Calculated properties

[r²SCAN] Ru2CaSrO6 in Imm2: ΔH_f = -2.1 eV/atom
[GGA-PBEsol] Mo2WSi6 in C222, -1.6% uniaxial strain along [010]: V/N = 13 Å3/atom
[PET-OMat-S (machine-learned potential)] WMoSi4 in P2, +2% biaxial strain in the (001) plane: V/N = 14 Å3/atom
[GGA-PBEsol] Ga3AlAs4 in Pmm2, -2% biaxial strain in the (100) plane: lowest zone-center optical phonon frequency (negative if imaginary) = 69.64 cm⁻¹